Simulation summary

## orthorhombic SnWO4, holes in the valence band
r2SCAN with spin–orbit coupling results
remark: The undoped crystal's own electrons and holes change the coefficient by 10 μV/K or more up to 10¹⁸ per cm³ at 900 K, and the second set's often at heavier doping and lower temperature too. Those values hang on the gap, and on giving electrons and holes the same relaxation time. r2SCAN usually makes a gap too narrow. HSE06 gives these bands a gap of 2.05 eV
maximum S²σ/τ at room temperature: 16 ×10¹⁰ W/(m K² s)
maximum S²σ/τ at 600 K: 32 ×10¹⁰ W/(m K² s)
maximum S²σ/τ at 900 K: 39 ×10¹⁰ W/(m K² s)

## LiSb3O8 (P21/c)
r²SCAN results
strongest IR peak position: 489 cm⁻¹
integrated molar absorption coefficient of the strongest IR band: 945 km/mol
sum of IR intensities: 8929 km/mol
maximum polar LO phonon wavenumber: 844 cm⁻¹

## BaAg2O4 (I41/a)
r²SCAN results
rms atomic displacement of silver per Cartesian direction at 298 K: 0.077 Å
rms atomic displacement of barium per Cartesian direction at 298 K: 0.091 Å
rms atomic displacement of oxygen per Cartesian direction at 298 K: 0.097 Å

## FePO4·H2O (C2/c)
r2SCAN+U results
remark: without LO-TO splitting
highest optical phonon frequency at Γ: 2917 cm⁻¹

## BeGeSb2 (I-42d)
r2SCAN+rVV10 results
u_rms of Be along c at 298 K: 0.102 Å
rms displacement of Be perpendicular to c at 298 K: 0.104 Å
u_rms of Ge along c at 298 K: 0.092 Å
rms displacement of Ge perpendicular to c at 298 K: 0.093 Å
u_rms of Sb along c at 298 K: 0.090 Å
rms displacement of Sb perpendicular to c at 298 K: 0.091 Å

## SrIrCl6 (C2/c)
r2SCAN+rVV10 results
phonon free energy F_ph(50 K): 32 meV/atom
phonon free energy F_ph(100 K): 27 meV/atom
phonon free energy F_ph(200 K): 6 meV/atom
phonon free energy F_ph(298 K): -25 meV/atom
phonon free energy F_ph(600 K): -163 meV/atom
phonon free energy F_ph(1000 K): -405 meV/atom

## Ga2SiO4F2 (Pnma)
r²SCAN results
average on-site IFC (Ga): 328 N/m
average on-site IFC (Si): 678 N/m
average on-site IFC (O): 317 N/m
average on-site IFC (F): 167 N/m

## Ti2CN (P4/mmm)
r²SCAN results
titanium phonon band centre: 281 cm⁻¹
carbon phonon band centre: 608 cm⁻¹
nitrogen phonon band centre: 524 cm⁻¹

## Au3AsS3 (R3c), conduction electrons
HSE06 with spin–orbit coupling results
Seebeck coefficient (1e+18 cm⁻³ doping, 300 K): -450 uV/K
Seebeck coefficient (1e+19 cm⁻³ doping, 300 K): -262 uV/K
Seebeck coefficient (1e+20 cm⁻³ doping, 300 K): -138 uV/K
Seebeck coefficient (1e+21 cm⁻³ doping, 300 K): -37 uV/K

## HfNiCuSi2 (I-4m2)
PBEsol with spin–orbit coupling results
resistivity temperature coefficient α at room temperature: 0.38 % per K
specific electrical resistance at 77 K: 1.7 μΩ cm
ρ_wire (8 nm, 300 K, best of three axes): 30 μΩ cm
current-weighted carrier mean free path ℓ (300 K): 14 nm
Drude momentum relaxation time at room temperature: 22 fs
electron thermal conductivity k_e at room temperature (WF law): 62 W/(m·K)

## hexagonal FeInO3
r2SCAN+U and HSE06 results
high-frequency relative permittivity: 4.74
ionic permittivity: 9.56
index of refraction (n): 2.18
birefringence magnitude: 0.008
optical reflectivity at photon energies below E_g: 0.137
electronic polarizability volume: 7.83 Å³ per formula unit

## orthorhombic Y2W3O12 (Pbcn)
r²SCAN results
strongest IR peak position: 836 cm⁻¹
integrated molar absorption coefficient of the strongest IR band: 3643 km/mol
sum of IR intensities: 14313 km/mol
maximum polar LO phonon wavenumber: 1008 cm⁻¹

## Heusler MgNi2Sb
PBEsol with spin–orbit coupling results
intrinsic resistivity at 300 K: 20.0 μΩ cm

## CsCl-type YMg
r²SCAN results
remark: without LO-TO splitting
highest optical phonon frequency at Γ: 229 cm⁻¹

## tau-Co20Al3B6
r²SCAN results
average linear CTE at 100 K: 5.8 ×10⁻⁶ K⁻¹
average linear CTE at 200 K: 10.4 ×10⁻⁶ K⁻¹
average linear CTE at room temperature: 12.3 ×10⁻⁶ K⁻¹
average linear CTE at 400 K: 13.3 ×10⁻⁶ K⁻¹
average linear CTE at 500 K: 13.8 ×10⁻⁶ K⁻¹
average linear CTE at 700 K: 14.4 ×10⁻⁶ K⁻¹

## K2AuBi (Cmcm)
r2SCAN with spin–orbit coupling results
remark: The undoped crystal's own electrons and holes change the coefficient by 10 μV/K or more up to 10¹⁸ per cm³ at 900 K, and the second set's often at heavier doping and lower temperature too. Those values hang on the gap, and on giving electrons and holes the same relaxation time. r2SCAN usually makes a gap too narrow. HSE06 gives these bands a gap of 1.28 eV
undoped conductivity σ along lattice vector a divided by scattering time τ at 600 K: 0.00010 ×10¹⁸ per Ω m s
undoped conductivity σ along lattice vector a divided by scattering time τ at 900 K: 0.0057 ×10¹⁸ per Ω m s
σ_bb/τ at zero doping and T = 600 K: 0.00018 ×10¹⁸ per Ω m s
σ_bb/τ at zero doping and T = 900 K: 0.010 ×10¹⁸ per Ω m s
intrinsic c-axis conductivity per unit relaxation time (σ_c/τ) at T = 600 K: 0.00054 ×10¹⁸ per Ω m s
intrinsic c-axis conductivity per unit relaxation time (σ_c/τ) at T = 900 K: 0.034 ×10¹⁸ per Ω m s